We ran CCSD(T)//ωB97X-D3(BJ) on the gas-phase dissociative electron attachment e⁻ + ZnMe(SiCl3) → Zn(SiCl3)⁻ + CH3 (remark: not checked against measurements) and found that its thermodynamic threshold (T = 0 K) is 0.68 eV.
We ran RPBE on an ordered alloy with Pt on 1 of 16 Mo sites in Mo (Im-3m) (neutral Mo15Pt cell of symmetry Pm-3m) and found that its average cell edge a reduced to the host unit cell is 3.177 angstrom.
When a freestanding 0.78 nm thick membrane with (110) surface orientation, made of NTa (Fm-3m, cubic) (5-layer slab at 300 K, current in the [001] direction) is calculated with PBEsol on rescaled r2SCAN geometries (remark: not checked against measurements), the ballistic conductance per unit width is 7.65 G₀/nm, the G_ballistic/A is 0.766 ×10¹⁵ S/m², the ballistic conductance per unit area relative to bulk is 0.511, the conductivity ratio σ/σ_bulk assuming equal, constant relaxation times is 0.249 and the percentage of ballistic conductance carried by majority-spin electrons is 49 %.
We ran HSE06-D3(BJ)//r2SCAN+rVV10 on the etch reaction MgF2(s) + 2 Htfac(g) → Mg(tfac)2(g) + 2 HF(g) (tfac = trifluoroacetylacetonate) of MgF2 bulk phase (P42/mnm) (remark: only r2SCAN+rVV10 has a lab check's verdict) and found that its energy of the overall reaction per atom removed is 2.50 eV.
When a C atom (bonded to O, and to Ti of the surface) of intact adsorbed CO on bare TiO2 anatase (101) surface (adsorbed at a surface density of 0.86 × 10¹⁴ per cm²) is calculated with r2SCAN ΔSCF on r2SCAN+rVV10 geometries (remark: not checked against measurements; less sure, as electrons probably drifted into a level that the hole pulls down), the ΔBE(C 1s) vs. C bonded to O in CO(g) is -2.04 eV and the final-state relaxation contribution to the C 1s chemical shift from carbon bonded to oxygen in the free CO molecule is -3.26 eV.
We ran r2SCAN meta-GGA on an H atom (neighbours Ga at 1.62 Å (which has 3 O), Zn at 1.73 Å (3 O); nearest O at 2.72 and 2.72 Å) at an O vacancy with one H 2.1 Å away (charge +1; as H on metal; the missing O was bonded to 3 Ga; the metals nearest to the vacant site are Ga at 1.9 Å, Ga at 2.2 Å, Ga at 2.4 Å, Zn at 2.6 Å and Zn at 2.7 Å) in amorphous Ga-Zn-O with Ga:Zn = 1:2 (remark: such values missed their lab check, which had only other elements; a learned potential made the glass) and found that its electric quadrupole coupling constant C_Q of the ²H nucleus is 0.066 MHz and its η (EFG) is 0.48.
We ran PW6B95-D3(BJ)//ωB97X-D3(BJ) on the product-complex minimum on the gas-phase potential energy surface for the protolysis Pt(NH2)2F4 + NH3 → Pt(NH2)3F3 + HF (singlet state) (remark: not checked against measurements; spin-contaminated; a species has a lower, rearranged form) and found that its H_rel (298 K, separated reactants as zero) is -88.5 kJ/mol.
We ran optB88-vdW//rev-vdW-DF2 on Al(Me-amd)Cl adsorbed on Al-terminated Ni2Al3(10-11) (Me-amd: N,N'-dimethylacetamidinate) (remark: the same calculation in rev-vdW-DF2 missed its lab check) and found that its formation energy relative to Al(s), CH4(g), NH3(g), HCl(g) and H2(g) is -0.47 eV.
When Ti on Si's site in Si2N2O (Cmc21) (net spin 0 μB at charge 0 and 1 μB at charge -1) is calculated with HISS (remark: this method missed its lab check), the acceptor ionization energy (0/-) is 4.51 eV and the trap depth Ec − Et (0/-) is 2.92 eV.
When an Al atom (bonded to 3 Cl, and to O of the surface) of intact adsorbed AlCl3 on hydroxylated monoclinic HfO2(001) surface (7.6 bridging OH/nm²) (adsorbed at a surface density of 0.95 × 10¹⁴ per cm²) is calculated with PBEsol ΔSCF on r2SCAN+rVV10 geometries (remark: its lab check passed, but had no case like this; its calibration, in a metal, may not carry over; at best metastable, as a reacted form is lower), the EB(Al 2p3/2) (adsorbate-free surface E_vac = 0, calibrated to one experimental line) is 79.70 eV.
When a Ga atom (bonded to 6 O; 2.62 Å from the defect) at interstitial H (charge +1; as a hydroxyl; nearest metals Ga at 2.4 Å, In at 2.6 Å, Ga at 2.6 Å, In at 2.9 Å and In at 2.9 Å) in a-InGaZnO (In:Ga:Zn = 3:1:1) is calculated with LAK on r2SCAN geometries (remark: such values missed their lab check; a learned potential made the glass; the sign means little, as η is near 1), the ⁷¹Ga C_Q is -16.5 MHz.
When a Ga atom (neighbours O at 1.82, 1.88, 1.91 and 1.92 Å; nearest metal Ga at 2.99 Å; 2.25 Å from the defect) at an O vacancy (charge +2; the missing O was bonded to 3 Ga; nearest metals Ga at 2.0 Å, Ga at 2.1 Å, Ga at 2.2 Å, In at 3.2 Å and Ga at 3.7 Å) in amorphous In-Ga-O with In:Ga = 1:2 is calculated with r2SCAN meta-GGA (remark: not checked against measurements; a learned potential made the glass; includes a lasting rearrangement of the glass; without the cell's charged background, about 0.2 eV higher per unit of positive charge; with the core hole its sign may differ), the initial-state Ga 1s binding energy relative to the average for gallium in the defect-free film is 0.90 eV and the initial-state Ga 1s core-level binding energy shift relative to the same atom in the defect-free structure is 0.81 eV.
We ran r2SCAN meta-GGA on an In atom (bonded to 6 O; 3.98 Å from the defect) at an O vacancy with one H 4.4 Å away (charge +1; as H on metal; the missing O was bonded to 1 In and 2 Ga; the metals nearest to the vacant site are Ga at 2.1 Å, Ga at 2.5 Å, In at 2.7 Å, In at 3.1 Å and Ga at 3.2 Å) in amorphous In-Ga oxide (In:Ga = 2:1) (remark: such values missed their lab check, which had only other elements; a learned potential made the glass) and found that its indium-115 quadrupolar coupling C_Q is 124 MHz and its η (EFG) is 0.54.
When N on O's site next to Y on Zr's site in monoclinic ZrO2 (P21/c) (charge -1, spin 1/2, on the O site with 4 Zr at a mean 2.21 Å, about C1 symmetry) is calculated with HSE06 hybrid DFT (remark: this charge is never the stable one), the net spin magnetization summed over all N sites is 0.82 electrons, the net spin magnetization summed over all O sites is 0.16 electrons, the net spin magnetization summed over all Y sites is 0.03 electrons and the net spin magnetization summed over all Zr sites is -0.02 electrons.
We ran r2SCAN+rVV10//rev-vdW-DF2 on the reaction COH* → OH* + C* on Al-terminated D023-ZrAl3(110) (remark: not checked against measurements) and found that its ΔEr (each adsorbed species calculated separately) is -2.21 eV.
When C on As's site next to C on As's site in CuAu-I ordered InGaAs2 (P-4m2) (an ordered alloy, in its lowest form at each charge) is calculated with HSE06 hybrid DFT (remark: the pair may not be bound; not checked against measurements), the ΔV_rel (q = -2, EF = EV) is -58.3 Å^3, the relaxation volume in charge state -2 with the Fermi level at the conduction band minimum is -91.6 Å^3, the gradient of formation energy against tensile biaxial strain, (001) plane, charge -2, p-type limit (EF at VBM) is 320 meV/%, the minimum strain derivative of the defect formation energy over orientations, uniaxial tension along [100] of the tetragonal cell, charge state -2, Fermi level at the VBM is 145 meV/% and the max. dE_f/dε over orientations (uniaxial stress ∥ [100], tetragonal cell, tensile ε > 0, q = -2, EF = E_VBM) is 167 meV/%.